DFT results

[transition-state theory on rev-vdW-DF2//r2SCAN+rVV10] clean (100)-oriented TiN surface, reaction [CHO2]* + Mo(CO)6 → [CHO2]Mo(CO)5* + CO at a full inhibitor layer of HCOOH (bound by HCOOH → CHO2* + ½ H2; 5.6 per nm²), less one molecule per cell,, in-plane cell area 1.78 nm², pressure of the gas 10 Pa (remark: not checked against measurements; from a constrained structure, not a true saddle; its electronic state is in doubt; with estimated vibrations): Ea(from adsorbed state, 250 °C) in the Arrhenius rate law = 1.69 eV, log10 of the first-order rate constant for reaction of the adsorbed species, in s⁻¹, at 250 °C = -3.2
[transition-state theory on ωB97M-V//r2SCAN+rVV10] amorphous HfO2 surface bearing 6.7 OH groups per nm², reaction [C6H6N]* + Hf(OiPr)4 → OiPr* + [C6H6N]Hf(OiPr)3 (Hf(OiPr)4 = tetraisopropoxohafnium) at a full inhibitor layer of aniline (bound by aniline + OH* → C6H6N* + H2O; 4.2 per nm²), in-plane cell area 1.19 nm², pressure of the gas 10 Pa (remark: not checked against measurements; crowded by its periodic images; from a constrained structure, not a true saddle; one patch of a glass that a learned potential made; with estimated vibrations): Ea(from adsorbed state, 250 °C) in the Arrhenius rate law = 1.28 eV, log10 of the first-order rate constant for reaction of the adsorbed species, in s⁻¹, at 250 °C = -1.4
[transition-state theory on ωB97M-V//r2SCAN+rVV10] amorphous SiO2 with 4.1 OH per nm², reaction [C8H17O3P]H* + HfCp(NMe2)3 → [C8H17O3P]Hf(C5H5)(NMe2)2* + HNMe2 (HfCp(NMe2)3 = (cyclopentadienyl)tris(dimethylamido)hafnium) at a full inhibitor layer of octylphosphonic acid (bound by OctPO3H2 + OH* → PC8H18O3* + H2O; 4.1 per nm²), 1.45 nm² cell, gas at 10 Pa (remark: not checked against measurements; from a constrained structure, not a true saddle; one patch of a glass that a learned potential made; the slab has a lower form; with estimated vibrations): Ea(from adsorbed state, 250 °C) in the Arrhenius rate law = 3.99 eV, log10 of the first-order rate constant for reaction of the adsorbed species, in s⁻¹, at 250 °C = -28.2, log10 of the reactive sticking coefficient at 250 °C = -40.9